HfTiCoRh (F-43m)
functional: DFT-r2SCAN
unscreened plasma energy of free electrons: 4.08 eV
lowest plasmon: 14.44 eV
sunlight absorbed by an opaque piece: 46 %
daylight through a 10 nm film: 27 %
mean interband ε2 from 800 to 2500 nm: 33

Ca<sub>3</sub>Te<sub>2</sub>S (P-3m1)
functional: r2SCAN+rVV10
mean electron mass: 0.39 m_e